SevenNet-0 (machine-learned potential) gives KLiCdSe<sub>2</sub> in No. 12 a polycrystalline shear modulus in the Voigt-Reuss-Hill approximation of 9.51 GPa, an E<sub>VRH</sub> of 25.06 GPa, a Poisson's ratio (Voigt–Reuss–Hill average) of 0.317, a v<sub>L</sub> (polycrystal) of 3.124 km/s, a transverse wave speed c<sub>T</sub> in a polycrystalline solid of 1.617 km/s and an elastic-constant Debye temperature T<sub>D</sub> of 175.6 K.